Si-I, Au at a substitutional site next to interstitial O (Au<sub>Si</sub>–O<sub>i</sub>), charge +1 | r2SCAN (remark: such values missed their lab check; one k-point can split like atoms by about 0.3 eV; the frozen core may make Si's shifts 10 to 20% too large) | initial-state ΔBE(Si 2p) vs. defect-free crystal (single atom at r = 1.5 Å from defect center): 1.02 eV | initial-state Si 2p core-level binding energy shift relative to the pristine crystal, averaged over 2 atoms at 2.9 Å from the defect center (lower value of 2 inequivalent site types at that distance): 0.47 eV | initial-state Si 2p core-level shift (CLS, binding-energy scale) from pristine bulk for one atom in the shell 2.9 Å from the defect center, higher in value of the shell's 2 site classes: 0.65 eV | Si 2p binding-energy shift from the defect-free crystal in the initial-state approximation (average of 2 atoms 3.3 Å from the defect center): 0.14 eV | initial-state ΔBE(Si 2p) vs. defect-free crystal (single atom at r = 3.4 Å from defect center): 0.51 eV | Si 2p binding-energy shift from the defect-free crystal in the initial-state approximation (average of 2 atoms 3.8 Å from the defect center): 0.04 eV
4H-SiC, F replacing C next to P replacing C (FC–PC), 4H polytype, charge 0, on the C site with 4 Si at 1.89 Å | r2SCAN (remark: such values missed their lab check; the frozen core may make Si's shifts 10 to 20% too large) | initial-state ΔBE(Si 2p) vs. defect-free crystal (single atom at r = 1.6 Å from defect center): -0.22 eV | initial-state ΔBE(Si 2p) vs. defect-free crystal (single atom at r = 2.4 Å from defect center): 0.12 eV | Si 2p binding energy shift from the defect-free crystal in the initial-state approximation, for one atom 2.5 Å from the defect centre (lower value of 2 site types at this distance): -0.59 eV | initial-state Si 2p core-level shift (CLS, binding-energy scale) from pristine bulk for one atom in the shell 2.5 Å from the defect center, higher in value of the shell's 2 site classes: 0.58 eV | initial-state ΔBE(Si 2p) vs. defect-free crystal (single atom at r = 2.8 Å from defect center): -0.08 eV | initial-state ΔBE(Si 2p) vs. defect-free crystal (single atom at r = 3.3 Å from defect center): -0.39 eV
α-quartz SiO2 (P3221), Ge on Si's site next to Mg on Si's site, charge -2 | r2SCAN (remark: such values missed their lab check) | initial-state ΔBE(Si 2p) vs. defect-free crystal (single atom at r = 4.0 Å from defect center): -2.52 eV | initial-state ΔBE(Si 2p) vs. defect-free crystal (single atom at r = 4.6 Å from defect center): -1.35 eV | initial-state ΔBE(O 1s) vs. defect-free crystal (single atom at r = 5.0 Å from defect center): -1.34 eV
Si2N2O (Cmc21), F on O's site next to O on N's site, charge -2 | r2SCAN (remark: such values missed their lab check; the frozen core may make Si's shifts 10 to 20% too large) | initial-state ΔBE(Si 2p) vs. defect-free crystal (single atom at r = 1.2 Å from defect center): -1.78 eV | initial-state ΔBE(Si 2p) vs. defect-free crystal (single atom at r = 1.9 Å from defect center): -2.36 eV | initial-state ΔBE(Si 2p) vs. defect-free crystal (single atom at r = 2.2 Å from defect center): -2.39 eV | initial-state ΔBE(Si 2p) vs. defect-free crystal (single atom at r = 2.8 Å from defect center): -1.72 eV | initial-state ΔBE(Si 2p) vs. defect-free crystal (single atom at r = 3.2 Å from defect center): -1.38 eV
zinc-blende Si<sub>0.5</sub>Ge<sub>0.5</sub>, Si self-interstitial (Si<sub>i</sub>), an ordered alloy, charge +2 | r2SCAN (remark: such values missed their lab check; one k-point can split like atoms by about 0.3 eV; the frozen core may make Si's shifts 10 to 20% too large) | initial-state ΔBE(Si 2p) vs. defect-free crystal (single atom at r = 0.0 Å from defect center): 1.54 eV | Si 2p binding-energy shift from the defect-free crystal in the initial-state approximation (average of 4 atoms 2.5 Å from the defect center): 0.87 eV | Si 2p binding-energy shift from the defect-free crystal in the initial-state approximation (average of 5 atoms 4.6 Å from the defect center): 0.49 eV
β-Si<sub>3</sub>N<sub>4</sub>, C replacing N next to O replacing N (CN–ON), charge 0, on the N site with 3 Si at 1.73 to 1.74 Å and the N site with 3 Si at 1.73 Å | r2SCAN (remark: such values missed their lab check; the frozen core may make Si's shifts 10 to 20% too large) | initial-state ΔBE(Si 2p) vs. defect-free crystal (single atom at r = 1.1 Å from defect center): -0.16 eV | initial-state ΔBE(Si 2p) vs. defect-free crystal (single atom at r = 2.0 Å from defect center): 0.87 eV | Si 2p binding-energy shift from the defect-free crystal in the initial-state approximation (average of 2 atoms 2.7 Å from the defect center): -0.84 eV | initial-state ΔBE(Si 2p) vs. defect-free crystal (single atom at r = 3.1 Å from defect center): 0.74 eV